Computed values

C9H16ClNO5 [P-1]
functional: r2SCAN+rVV10
m*h,a: 2.2 m0